DFT results

Compound  Space group  System  Theory  Remark  Result  measured
Ga4Se3S  Cm, monoclinic  -  DFT-LDA  -  harmonic average of the effective mass of holes over crystal directions 0.265 m_e  -
ZrSiC2  P63mc, hexagonal  (10-10) face, 8.8 Å slab  HSE06@PBE  -  electron affinity 3.39 eV  -
Si2CGe  Pmm2, orthorhombic  neutral antisite C on the Si sublattice (C_Si) (next to 2 Ge and 2 Si), 32-atom supercell, referenced to the pure elements  DFT-LDA  doubtful: it includes the strain energy of another functional's geometry  E_f 0.84 eV  -
B2 AlCo  -  -  WC  -  calculated VBM–CBM gap 0.00 eV  band gap 0 eV (metallic, no gap)
MgBi2O6  P42/mnm, tetragonal  -  LAK  doubtful: it includes the strain energy of another functional's geometry  heat of formation -1.43 eV atom⁻¹  -
Al5As2Sb3  I-4m2  (100) surface, 4.2 Å film  GGA-PBE  -  electron affinity 3.72 eV  -
SnSi4C5  Cm  N substituting for C (site 5 of 5), 1 in 15  r2SCAN meta-GGA  doubtful: it includes the strain energy of another functional's geometry  substitution energy E_sub -0.23 eV  -
GaAlAs2  Pmn21  (100) surface, 12.2 Å film  DFT-LDA  -  electron affinity 4.39 eV  -
NiCr2Se4  Fd-3m, cubic  -  PET-OMat-S (machine-learned potential)  -  cell volume per atom 19.5 A^3/atom  -
Sb2TeSe  P3m1  S substituting for Se (site 1 of 3), 1 in 12  PBE+D3(BJ)  -  substitution energy E_sub -0.04 eV  -
ThRhGa  P-62m, hexagonal  -  GGA-PBEsol  -  DOS within ~0.2 eV of E_F 0.626 states/eV per atom  -
Sn2GeSiO8  Cmmm, orthorhombic  In dopant on a Sn site (In_Sn), 1 out of 4  r2SCAN meta-GGA  -  calculated largest E_g near the Fermi energy 2.336 eV; calculated energy gap between occupied and unoccupied states 0.000 eV  -
CSi5  P3m1, trigonal  Co dopant on a Si site (Co_Si) (site 2 of 5), 1 out of 20  r2SCAN meta-GGA  -  DOS within ~0.4 eV of E_F 0.200 states/eV per atom  -
rhombohedral BFO  R3c, rhombohedral  -  r²SCAN+rVV10  -  largest local magnetic moment (spin contribution) 3.746 μB  ordered moment 3.8 μB (for Fe, approximate)
Li2SiGeTa2O10  C2  -  HSE06@PBE  -  calculated VBM–CBM gap 5.76 eV  -
NiO (nickel monoxide)  R-3m, rhombohedral  -  RPBE  -  largest local magnetic moment (spin contribution) 1.372 μB  ordered moment 1.8 μB (NaCl type, rhombohedrally distorted, for Ni)